DFT results

Compound  System  Theory  Remark  Mean length of the stretching bonds [Å]  Cartesian force constant between the bond's two atoms (along the bond) [eV/Å²]
SiO₂(101) (α-cristobalite, 4.9 single silanols/nm²)  band of the Hf-Cl stretch of Cl bonded to Hf (the higher in wavenumber of 2 such; one mode per cell) at the reacting site after the step O-HfCl3* + N2H4 → O-HfCl2(NHNH2)* + HCl (earlier: HfCl4 binds at O-H and loses Cl as HCl), lateral cell size 1.6 nm²  r2SCAN+rVV10  the product may have lower forms  2.349  12.6